Simulation summary

- Heusler ScCu2In: r2SCAN r2SCAN work of adhesion to Al(001) 2.67 J/m2, wetting ratio with the aluminum (001) surface calculated using the r²SCAN meta-GGA 1.245
- CaEuAgSi3 (space group Fmmm), partner: Al(001), face: (0 0 1): r2SCAN r2SCAN work of adhesion to Al(001) 1.45 J/m2, wetting ratio with the aluminum (001) surface calculated using the r²SCAN meta-GGA 0.674
- Ca2YNbO6 (space group #14): r2SCAN r2SCAN work of adhesion to Al(001) 0.98 J/m2, wetting ratio with the aluminum (001) surface calculated using the r²SCAN meta-GGA 0.46
- Ag3O (space group P-31m): r2SCAN r2SCAN work of adhesion to Al(001) 3.08 J/m2, specific interfacial energy in contact with aluminum (001) using the r2SCAN functional -1.13 J/m2, wetting ratio with the aluminum (001) surface calculated using the r²SCAN meta-GGA 1.43